Computed values

| Crystal | Space group | Theory | Remark | Formation energy referenced to the Fmmm phases of Pb4Se3Te and Pb4S3Te [meV atom⁻¹] |
|---|---|---|---|---|
| ordered PbSe0.625S0.125Te0.25 | F222 | r2SCAN | doubtful: the cell's symmetry or starting geometry may have kept it from a lower structure | 3.372 |